Computed values

Task: estimate the RPBE on rescaled r2SCAN geometries result for a substrate-free layer, 0.72 nm thick, parallel to the (110) plane of cubic Al3Sc (space group Pm-3m) (ordered array of 4.2 fluorine adatoms per nm² on the upper face of 5 atomic layers ending in aluminum on both sides) (remark: not checked against measurements).
Answer: surface binding energy per adsorbed F atom with respect to ½ F2 (negative if favourable, not ZPE-corrected) -4.34 eV

Task: estimate the transition-state theory on optB88-vdW//r2SCAN+rVV10 result for the reaction [C5H7O2]* + Ru(tmm)(CO)3 → [C5H7O2]Ru(tmm)(CO)2* + CO (Ru(tmm)(CO)3 = tricarbonyl(trimethylenemethane)ruthenium) at a full inhibitor layer of acetylacetone (enol) (bound by Hacac + OH* → C5H7O2* + H2O; 3.1 per nm²), less one molecule per cell, on a-Ta2O5 with an OH site density of 4.7 sites/nm² (at a gas pressure of 10 Pa, in a 1.27 nm² simulation cell) (remark: not checked against measurements; one patch of a glass that a learned potential made; the slab has a lower form; with estimated vibrations).
Answer: decadic logarithm of the rate coefficient in s⁻¹ for reaction out of the adsorbed state at 250 °C -2.8

Task: estimate the ωB97M-V//PBE0-D3(BJ) result for the gas-phase reaction Sn(OtBu)4 + NH3 → Sn(NH2)(OtBu)3 + tBuOH (remark: not checked against measurements).
Answer: reaction enthalpy at 298 K 34.8 kJ/mol, Δ_rG (298 K, 1 bar) 18 kJ/mol, Δ_rG (500 K, 1 bar) 4 kJ/mol and Δ_rG (700 K, 1 bar) -10 kJ/mol

Q: What does r2SCAN with spin–orbit coupling + a Boltzmann size-effect model give for tetragonal Ti2Rh (space group I4/mmm) (grain-boundary-free, perfectly rough surfaces (p = 0), orientationally averaged) (remark: not checked against measurements; its bulk resistivity comes from a calculation that missed its lab check)?
A: The ρ(295 K) of a square wire, w = h = 5 nm is 42.0 uOhm cm, the ρ(295 K) of a square wire, w = h = 10 nm is 26.2 uOhm cm, the ρ(295 K) of a square wire, w = h = 20 nm is 18.1 uOhm cm and the ρ(295 K) of a square wire, w = h = 50 nm is 13.4 uOhm cm.

Q: What does r2SCAN meta-GGA give for tetragonal MoSi2 (space group I4/mmm) (C11b-type structure, compressive loading in the [110] direction, uniaxial stress state) (remark: past the first instability in r2SCAN)?
A: The lowest phonon frequency at 16% compressive strain (small-supercell wavevectors, translational modes excluded, negative if imaginary) is -3.34 THz.

Q: What does PBEsol ΔSCF on r2SCAN+rVV10 geometries give for an O atom (in H2O, which has no bond to the surface; bonded to 2 H; donating an H bond to Cl) of reacted H2O2 (split into H2O (with no bond to the surface) and O (on Si)) on Si(100)-(2×1), with one Cl on each dimer atom (coverage 0.85 per nm²) (remark: other products may be lower)?
A: The O 1s core ionization energy (relative to the vacuum level of the surface with no adsorbate, calibrated using one experimental peak) is 537.98 eV.

Q: What does DD-r2SCAN give for Au(i) in quartz (SiO2) (space group P3221) (spin-polarized, total moment 1 μB at charge state +2 and 0 μB at charge state +1) (remark: such barriers missed their lab check, and real ones can be far lower)?
A: The ΔE_b for hole capture, q = +1 (classical, from potential energy curves along the configuration coordinate) is 0.28 eV and the Marcus barrier for hole capture in charge state +1 is 0.20 eV.

Q: What does LAK + Boltzmann transport with a constant relaxation time give for hexagonal Mg3In (space group P63/mmc) (r2SCAN lattice parameters and atomic positions) (remark: the same calculation in r2SCAN missed its lab check on Hall coefficients for a constant mean free path; the mean Hall coefficient's sign depends on the scattering that is assumed)?
A: The ordinary Hall coefficient R_0 at 295 K in a weak field parallel to a (negative for electron-like carriers) is 0.240 ×10⁻¹⁰ m³/C, the low-field ordinary R_H (295 K, H ∥ c) is -0.184 ×10⁻¹⁰ m³/C and the 295 K ordinary Hall coeff. (low field, avg. over directions, − for electrons, + for holes) is 0.099 ×10⁻¹⁰ m³/C.